DFT results

We ran r2SCAN+rVV10 on BaRuGe in P4/nmm, tetragonal and found that its interband ε2 (0.5 eV) is 6.1, its interband ε2 (0.75 eV) is 24, its interband ε2 (1 eV) is 38, its interband ε2 (1.25 eV) is 27, its interband ε2 (1.5 eV) is 17 and its interband ε2 (2 eV) is 12.
We ran r2SCAN on LaY₅Rh₆ in Immm, orthorhombic and found that its interband ε2 (0.5 eV) is 79, its interband ε2 (0.75 eV) is 43, its interband ε2 (1 eV) is 31, its interband ε2 (1.25 eV) is 21, its interband ε2 (1.5 eV) is 16 and its interband ε2 (2 eV) is 9.6.